Within RPBE, interstitial H at the Σ5 (210)[001] symmetric tilt grain boundary in rock-salt TiN (areal solute density 1/0.80 nm⁻²) (remark: not checked against measurements) is found to have a solute-induced change in the work of separation per solute atom in the Rice-Wang model, lowest-energy site on either fracture surface (negative = embrittling) of -0.45 eV.
Within RPBE, Mo segregated to the coincidence interface between Rh(111) and N-terminated wurtzite AlN(000-1) (solute coverage 1 atom per 0.75 nm², 4:3 coincidence cell, 30° rotation, AlN strained -0.1% and -0.1%) (remark: the same calculation in r2SCAN missed its lab check; an idealized interface, with no sites tried inside the AlN) is found to have a Rice-Wang change in work of separation per solute atom, solute on the Rh fracture surface (negative if embrittling) of -0.10 eV.